First-principles data

intermetallic Ca₃Mg₂Ga₄ (space group C2/m) by MACE-MPA-0 (machine-learned potential) -> shear modulus (Hill average) 18.32 GPa, Young's modulus (Hill average) 46.53 GPa, Poisson's ratio (Hill average) 0.270, longitudinal speed of sound in a polycrystal 4.158 km/s, transverse speed of sound in a polycrystal 2.336 km/s, elastic Debye temperature 266.1 K
ordered SrSe₀.₂₅Te₀.₇₅ (space group Cmmm) by PET-OMAD-S (machine-learned potential) -> shear modulus (Hill average) 22.31 GPa, Young's modulus (Hill average) 56.03 GPa, highest zone-centre vibration of the computed cell 157.4 cm⁻¹, Poisson's ratio (Hill average) 0.256, longitudinal speed of sound in a polycrystal 3.722 km/s, transverse speed of sound in a polycrystal 2.133 km/s
ordered Cd₀.₂Hg₀.₈S (space group Cm) by PBEsol -> shear modulus (Hill average) 16.12 GPa, Young's modulus (Hill average) 44.41 GPa, Poisson's ratio (Hill average) 0.378, longitudinal speed of sound in a polycrystal 3.404 km/s, transverse speed of sound in a polycrystal 1.509 km/s, elastic Debye temperature 172.9 K
YScInN₃ (yttrium scandium indium nitride) (space group Pmmn) by PET-OMat-S (machine-learned potential) -> shear modulus (Hill average) 97.32 GPa, Young's modulus (Hill average) 243.9 GPa, Poisson's ratio (Hill average) 0.253, longitudinal speed of sound in a polycrystal 6.927 km/s, transverse speed of sound in a polycrystal 3.984 km/s, elastic Debye temperature 558.5 K
intermetallic Pd₄Ag₃AuZn₂ (space group Amm2) by PET-OMAD-S (machine-learned potential) -> shear modulus (Hill average) 49.00 GPa, Young's modulus (Hill average) 132.3 GPa, highest zone-centre vibration of the computed cell 225.0 cm⁻¹, energy of mixing from Pd2Au2Zn and Pd2Ag2Zn in the I4/mmm structure -7.865 meV/atom, Poisson's ratio (Hill average) 0.350, longitudinal speed of sound in a polycrystal 4.222 km/s
As1 Au1 Cs5 P1 (space group R3m) by HSE06 -> shear modulus (Hill average) 6.04 GPa, Young's modulus (Hill average) 16.16 GPa, energy of mixing from Cs5AuAs2 and Cs5AuP2 in the R-3m structure -0.460 meV/atom, Poisson's ratio (Hill average) 0.337, longitudinal speed of sound in a polycrystal 2.206 km/s, transverse speed of sound in a polycrystal 1.093 km/s
PbAlO₃ (lead aluminum oxide) (space group Pm-3m) by MACE-MPA-0 (machine-learned potential) -> shear modulus (Hill average) 64.04 GPa, Young's modulus (Hill average) 165.8 GPa, elastic constant C11 198.2 GPa, elastic constant C12 102.6 GPa, elastic constant C44 77.91 GPa, Poisson's ratio (Hill average) 0.294
intermetallic Co₃CuAl (space group P2/m) by EAM (force field) -> shear modulus (Hill average) 44.29 GPa, Young's modulus (Hill average) 118.4 GPa, highest zone-centre vibration of the computed cell 396.4 cm⁻¹, energy of mixing from Cu4Al and Co4Al in the R-3m structure 20.55 meV/atom, Poisson's ratio (Hill average) 0.336, longitudinal speed of sound in a polycrystal 4.960 km/s
As7 Nb2 P1 Ta2 (space group P1) by r2SCAN -> shear modulus (Hill average) 103.1 GPa, Young's modulus (Hill average) 249.2 GPa, energy of mixing from TaNbAs4 and TaNbP4 in the Cm structure 7.489 meV/atom, Poisson's ratio (Hill average) 0.209, longitudinal speed of sound in a polycrystal 5.721 km/s, transverse speed of sound in a polycrystal 3.471 km/s
Ba4Hg2As3P (space group Cm) by MACE-MPA-0 (machine-learned potential) -> shear modulus (Hill average) 16.62 GPa, Young's modulus (Hill average) 42.63 GPa, highest zone-centre vibration of the computed cell 206.2 cm⁻¹, energy of mixing from Ba2HgAs2 and Ba2HgP2 in the Cmc21 structure -0.441 meV/atom, Poisson's ratio (Hill average) 0.282, longitudinal speed of sound in a polycrystal 3.006 km/s
Ba₂SrCaTe₄ (barium strontium calcium telluride) (space group P2/m) by PBEsol -> shear modulus (Hill average) 19.89 GPa, Young's modulus (Hill average) 50.13 GPa, Poisson's ratio (Hill average) 0.260
TiIrGe (titanium iridium germanide) (space group P-6m2) by MACE-MPA-0 (machine-learned potential) -> shear modulus (Hill average) 67.04 GPa, Young's modulus (Hill average) 180.9 GPa, elastic constant C11 367.0 GPa, elastic constant C12 249.2 GPa, elastic constant C13 77.08 GPa, elastic constant C33 311.8 GPa
Mn₂CoO₆ (manganese cobalt oxide) (space group P-31m) by rVV10 (remark: doubtful) -> shear modulus (Hill average) 43.13 GPa, Young's modulus (Hill average) 110.3 GPa, elastic constant C11 324.6 GPa, elastic constant C12 82.99 GPa, elastic constant C13 21.32 GPa, elastic constant C33 67.63 GPa
K₄ThO₄ (potassium thorium oxide) (space group C2/m) by PBEsol -> shear modulus (Hill average) 17.16 GPa, Young's modulus (Hill average) 43.47 GPa, Poisson's ratio (Hill average) 0.266, longitudinal speed of sound in a polycrystal 3.648 km/s, transverse speed of sound in a polycrystal 2.059 km/s
intermetallic SrMgAg₅ (space group I-4m2) by MACE-MPA-0 (machine-learned potential) -> shear modulus (Hill average) 21.84 GPa, Young's modulus (Hill average) 57.51 GPa, elastic constant C11 83.56 GPa, elastic constant C12 46.50 GPa, elastic constant C13 28.28 GPa, elastic constant C33 97.29 GPa
Bi3 Se2 Te2 (space group C2/m) by GFN1-xTB (tight binding) (remark: doubtful: it relaxed to a cell whose proportions differ from the given one's by over 8%) -> shear modulus (Hill average) 8.93 GPa, Young's modulus (Hill average) 25.48 GPa, Poisson's ratio (Hill average) 0.426